When a W dopant on a Hf site neighboring a S dopant on an O site (W<sub>Hf</sub>–S<sub>O</sub>) in monoclinic HfO<sub>2</sub> (charge state 0, S = 1, O site with 3 Hf neighbors at 2.08 Å on average, approximate C1 symmetry) is calculated with DD-PBE0 on HSE06 geometries, the sum of Hf atomic spin populations is 0.08 electrons, the sum of O atomic spin populations is 0.39 electrons, the sum of S atomic spin populations is 0.06 electrons and the sum of W atomic spin populations is 1.47 electrons.

When Mn impurity at the (21-31) twin boundary of hcp Ru (optimal segregation site, A = 0.93 nm² per solute atom) is calculated with r2SCAN meta-GGA, the r<sub>min</sub>(Mn–Ru) measured from the solute is 2.37 Å, the Bader charge on the Mn solute atom is 0.67 e, the magnetic moment of the Mn solute (Hirshfeld) is 3.11 μB and the atomic volume of the Mn solute (Voronoi) is 14.0 Å3.

When gaseous Cu(hfac)2 (name: bis(hexafluoroacetylacetonato)copper) is calculated with G0W0@ωB97X-D3(BJ)//ωB97X-D3(BJ) (remark: not checked against measurements), the negative of the energy of occupied level 31 relative to vacuum, counted from the highest, degenerate levels grouped is 17.1 eV, the negative of the energy of occupied level 32 relative to vacuum, counted from the highest, degenerate levels grouped is 17.1 eV, the negative of the energy of occupied level 33 relative to vacuum, counted from the highest, degenerate levels grouped is 17.3 eV, the negative of the energy of occupied level 34 relative to vacuum, counted from the highest, degenerate levels grouped is 17.5 eV, the negative of the energy of occupied level 35 relative to vacuum, counted from the highest, degenerate levels grouped is 17.9 eV and the negative of the energy of occupied level 36 relative to vacuum, counted from the highest, degenerate levels grouped is 18.0 eV.

We ran LAK ΔSCF on r2SCAN geometries on a Ti atom (bonded to 4 O at 1.75 to 2.09 Å and 2 N at 2.13 to 2.27 Å; bonded to the added O; 1.2 Å outside the electrode's outer plane) at interstitial O (2.5 Å into the monoclinic ZrO2(010) from the electrode's outer plane) in a stack of MIM structure with a monoclinic ZrO<sub>2</sub>(010) dielectric, TiN(001) electrodes and 5.5 × 10¹⁴ cm⁻² of excess O (remark: atoms' shifts narrowly missed their lab check; one small model of the interface; includes a wider rearrangement of the stack; atoms move off their sites) and found that its Ti 2p core-level shift relative to the same atom in the defect-free structure is 0.38 eV.

We ran rev-vdW-DF2 on the reaction H2O2* → OOH* + H* on Rh(111) precovered with 1.3 hfac per nm² (1.57 nm² cell, hfac: hexafluoroacetylacetonate) (remark: this method missed its lab check on clean surfaces' barriers; only an estimate, as no saddle converged; a reactant or product has no intact minimum; the clean surface's value is doubtful; the clean surface's cell may differ in width) and found that its TS energy shift, covered minus clean surface, gas-referenced is 0.04 eV.

We ran HSE06 on r2SCAN geometries on Se substituting for N at a mixed (a+c) threading dislocation in AlN (No. 186) (1/3⟨11-23⟩(1-100) slip system, dislocation line along [0001], lowest-energy core configuration found, 1 defect per 10.0 Å of dislocation length) (remark: not checked against measurements) and found that its ground-state charge of the core-segregated defect with E<sub>F</sub> at the middle of the band gap is 0.00 e, its stable q (bulk site, E<sub>F</sub> − E<sub>V</sub> = E<sub>g</sub>/2) is 1 e, its +2/+1 charge-state transition energy at the dislocation core, referenced to the bulk valence band edge is 1.39 eV, its +1/0 charge-state transition energy at the dislocation core, referenced to the bulk valence band edge is 2.60 eV, its 0/-1 charge-state transition energy at the dislocation core, referenced to the bulk valence band edge is 3.20 eV and its (+1/0) transition level above the bulk valence band maximum for the defect in bulk material is 5.23 eV.

We ran harmonic transition-state theory on optB88-vdW//rev-vdW-DF2 on the reaction HCOOH* → CHOH* + O* on Ir(111) precovered with 2.5 Me-amd per nm² (1.61 nm² cell, Me-amd: N,N'-dimethylacetamidinate) (remark: the same calculation in rev-vdW-DF2 missed its lab check on clean surfaces' barriers) and found that its log10 of the forward rate coefficient in s⁻¹ at 200 °C is -0.1, its log10 of the forward rate coefficient in s⁻¹ at 300 °C is 1.8, its log10 of the forward rate coefficient in s⁻¹ at 400 °C is 3.1 and its 300 °C reverse rate constant per site at unit coverages, log10(k/s⁻¹) is 8.0.

We ran PBEsol ΔSCF on HSE06 geometries on a Ge atom (bonded to 3 Si at 2.38 to 2.48 Å; 2.2 Å from the defect's centre; 3.2 Å into the Si0.75Ge0.25 from the Si0.75Ge0.25/SiO2 interface at the channel's upper face) at a Si vacancy (charge -1; spin moment 1 μB; 1.7 Å into the Si0.75Ge0.25 from the Si0.75Ge0.25/SiO2 interface at the channel's upper face) in a stack of HfO<sub>2</sub>/SiO<sub>2</sub> on strained Si<sub>0.75</sub>Ge<sub>0.25</sub>(001) with the in-plane lattice constant of Si (remark: atoms' shifts narrowly missed their lab check; one small model of the interface; the alloy is an ordered stand-in; atoms move off their sites) and found that its Ge 2p initial-state shift referenced to the same atom without the defect is -0.65 eV and its Ge 2p chemical shift due to final-state effects, relative to the same atom in the defect-free system is -0.21 eV.

When C on Si's site near the interface of nitrided SiO2 on the polar faces of 4H-SiC (5.6 Å inside amorphous SiO<sub>2</sub> from interface 2 between nitrided SiO<sub>2</sub> and the (000-1) C face of 4H-SiC, 4-fold O-coordinated site) is calculated with r2SCAN meta-GGA (remark: one site in one model; shallow levels aren't counted), the most stable charge state from the VBM to the CBM of 4H-SiC is 0.00 e.

We ran HSE06 ΔSCF on r2SCAN geometries on an O atom (neighbours Ga at 1.91 Å (which has 3 O), In at 2.20 Å (6 O), In at 2.22 Å (5 O), In at 2.31 Å (6 O); 2.61 Å from the defect) at an O vacancy with one H 3.5 Å away (charge -1; as H on metal; the missing O was bonded to 2 In and 1 Ga; the metals nearest to the vacant site are In at 1.7 Å, In at 1.8 Å, In at 2.1 Å, In at 3.0 Å and In at 3.6 Å) in non-crystalline In–Ga–Zn oxide with [In]:[Ga]:[Zn] = 4:1:1 (remark: not checked against measurements; a learned potential made the glass; it may ionize in a larger cell; metals trap two of the electrons, and in HSE06 such forms are almost never as stable as charge +1; without the cell's charged background, about 0.2 eV higher per unit of positive charge) and found that its ΔBE(O 1s) relative to the O mean in the defect-free film is 0.13 eV.

We ran r2SCAN meta-GGA on a Zn atom (bonded to 4 O; 3.57 Å from the defect) (the higher in coupling of 2 such) at an O vacancy (charge 0; the missing O was bonded to 1 In and 3 Zn; nearest metals Zn at 1.7 Å, Zn at 1.7 Å, Zn at 1.7 Å, In at 2.5 Å and In at 3.4 Å) in amorphous indium-zinc oxide (1:5 In:Zn) (remark: such values missed their lab check; a learned potential made the glass) and found that its ⁶⁷Zn quadrupolar coupling constant C_Q is 33.4 MHz and its η (EFG) is 0.37.

We ran r2SCAN+rVV10 on polar orthorhombic (Pca21) HfO2 with Al on 6.25% of the cation sites and Mo on 3.12% of the cation sites (stress-free, one quasi-random Hf29Al2MoO64 cell, uniform polarization reversal with oxygen crossing the cation planes, through Pbcm) and found that its transition-state cell volume normalised by the number of cation sites is 32.04 Å3 and its computed band gap (at the transition state) is 2.2 eV.